With HSE06, we obtain for Al4N3P [P3m1] (at 3 GPa) an electronic density of states near the Fermi level (within about 0.2 eV) of 0.018 states/eV per atom.